[r2SCAN] Hf2IrO8Ti, (010) surface slab, ~10 Å slab cut parallel to {110} of the tetragonal parent structure, with S occupying the outermost O sites: work function = 5.8 eV
[LDA] Sc4Y (I4/m), (110) slab, 15.5 Å thick film: work function = 3.2 eV
[SG4] Hf2PtGa2 (C2/m), (001) surface, 8.6 Å film: work function = 3.9 eV
[PBEsol] dimolybdenum carbide, (11-20) surface slab, approx. thickness 10 Å, Ti instead of the outermost Mo: work function = 3.1 eV